Calculated properties

At the r²SCAN+U level, tetragonal NiHfO2F2 (I41md, no. 109) shows a V/N of 12 Å³ per atom.
At the r²SCAN+U level, monoclinic AgVF7 (P21, no. 4) shows a V/N of 15 Å³ per atom.
According to r²SCAN+rVV10, hexagonal Na2PtGa (P63/mmc, no. 194) has a V/N of 20 Å³ per atom.
According to DFT (PBE), double perovskite Ca2MnReO6 (P21/c) has a V/N of 12 Å³ per atom.
According to r2SCAN meta-GGA, hexagonal CaIn2 (P63/mmc, no. 194) has a V/N of 27 Å³ per atom.
According to HSE06 hybrid DFT, Y2Se2S (Pmmm) has a V/N of 28 Å³ per atom.
According to r2SCAN meta-GGA, monoclinic KCuFeSe2 (P21/c, no. 14) has a V/N of 22 Å³ per atom.
According to DFT (PBE), cubic LiScAl2 (Fm-3m, no. 225) has a V/N of 18 Å³ per atom.
At the r²SCAN+U level, tetragonal K3Fe2F7 (I4/mmm, no. 139) shows a V/N of 15 Å³ per atom.
According to r2SCAN meta-GGA, FeRe2O6 (P42/mnm) has a V/N of 11 Å³ per atom.
At the r2SCAN meta-GGA level, cubic RhPdZn2 (Fm-3m, no. 225) shows a V/N of 14 Å³ per atom.
At the r²SCAN+rVV10 level, monoclinic HgAuBr3 (Cc, no. 9) shows a V/N of 30 Å³ per atom.
According to DFT (PBE), monoclinic KSrVS4 (P21, no. 4) has a V/N of 28 Å³ per atom.
At the DFT (PBEsol) level, cubic FeCo2Be (Fm-3m, no. 225) shows a V/N of 10 Å³ per atom.
At the DFT (PBE) level, ZrTa4C5 (R-3m) shows a V/N of 12 Å³ per atom.
At the r2SCAN meta-GGA level, orthorhombic Li2NdPt3In3 (Amm2, no. 38) shows a V/N of 21 Å³ per atom.
At the r2SCAN meta-GGA level, cubic ThTi2N4 (Fd-3m, no. 227) shows a V/N of 13 Å³ per atom.
According to r²SCAN+rVV10, orthorhombic MnCrSe2Br (Pnma, no. 62) has a V/N of 22 Å³ per atom.
At the r2SCAN meta-GGA level, orthorhombic NaSr2Bi7 (Cmmm, no. 65) shows a V/N of 32 Å³ per atom.
According to HSE06 hybrid DFT, Tl4PbO3 (P3m1) has a V/N of 24 Å³ per atom.
At the DFT (PBE) level, EuRe2Ru2B4 (P-4) shows a V/N of 13 Å³ per atom.
At the r2SCAN meta-GGA level, monoclinic NaB2AsO6 (C2/c, no. 15) shows a V/N of 8 Å³ per atom.
At the r2SCAN meta-GGA level, tetragonal Ra2YPaO6 (P4/mnc, no. 128) shows a V/N of 17 Å³ per atom.
According to r2SCAN meta-GGA, cubic Ta3Mn2SiC (Fd-3m, no. 227) has a V/N of 13 Å³ per atom.